antipolar orthorhombic (Pbca) ZrO2 with Ba on 3.12% of the cation sites and compensating vacancies on 1.56% of the O sites, clamped to the polar phase's (001) plane at -3% biaxial strain, in its own lowest orientation, one quasi-random Zr31BaO63 cell | r2SCAN meta-GGA (remark: not checked against measurements) | energy relative to the polar o-phase (Pca2_1) film: -78.3 meV per formula unit
HfN (Fm-3m), random distribution of Cl on the N sublattice, N-site fraction 6%, overall site fraction 2.9/100, no phonons, direction-averaged | LDA + Kubo-Greenwood on PBEsol geometries (remark: not checked against measurements) | residual resistivity ρ0: 15.2 μΩ cm | ρ_res/c (c = defect concentration): 5.3 μΩ cm per % of sites
bare W(110) against amorphous Si3N4 having 4.3 NH2 and 4.3 NH sites per nm², initial uptake of Mo(CO)6 after the inhibitor pyrrole (100 Pa; a full layer wherever it stays), precursor supplied at 10 Pa | transition-state theory on rev-vdW-DF2//r2SCAN+rVV10 (no better than guessing on published processes) (remark: this method missed its lab check on sticking probabilities; first steps on ideal surfaces, not a film's selectivity; one patch of a glass that a learned potential made; the slab has a lower form; this approach missed its lab check on selectivity; uptake on Si3N4 is rough; uptake on W(110) is rough) | log10 of the uptake selectivity for W(110) over Si3N4 (ratio of rates) at 150 °C: -7.7 | log10 of the uptake selectivity for W(110) over Si3N4 (ratio of rates) at 250 °C: -6.7 | log10 of the uptake selectivity for W(110) over Si3N4 (ratio of rates) at 350 °C: -6.0
the reaction Si2H6* → 2 SiH3* on Mo(111) | RPBE//rev-vdW-DF2 (remark: not checked against measurements) | reaction energy for separately adsorbed reactants and products: -3.19 eV
Si0.5Ge0.5(100)-(2×1) slab with every dimer atom bonded to a single F, etch step F(g) → F (on its neighbour Si), with the surface's Si-Si parted (the first reaction of F• near the Ge-Si dimer bond of (*Ge)2(*SiF)GeF), simulation cell with a 1.22 nm² cross-section parallel to the surface | HSE06-D3(BJ)//r2SCAN+rVV10 (remark: this method missed its lab check on barriers; a barrierless path may exist; a lower path may exist; a structure isn't fully relaxed; another bond may react more easily; its electronic state is in doubt; one random arrangement of the alloy; semilocal DFT tends to lower or remove radicals' barriers; the etchant has already bound at the start; the saddle covers only part of the step; the saddle may be that of another motion) | reverse activation barrier, Ea,rev: 1.12 eV
a-In-Ga-O (cation ratio In:Ga = 1:2), O atom (bonded to 2 In and 2 Ga at 1.92 to 2.40 Å), defect-free quenched configuration #2 | HSE06 on r2SCAN geometries (remark: such values missed their lab check; a learned potential made the glass) | C_Q(¹⁷O): 1.82 MHz
Be-substituted wurtzite ZnO (8.33% cation-site substitution), film orientation (0001), +2% biaxial strain, Zn44Be4O48 simulation cell, one quasi-random structure | DFT-LDA (remark: not checked against measurements) | thickness coupling coefficient kt²: 11.3 %
gas-phase ligand-exchange reaction GaF3 + AlI3 → GaF2I + AlFI2 | ωB97X-D3(BJ) | entropy change of the reaction at 298 K and 1 bar: 21.8 J/(mol K) | change in zero-point energy on reaction: 0.5 kJ mol⁻¹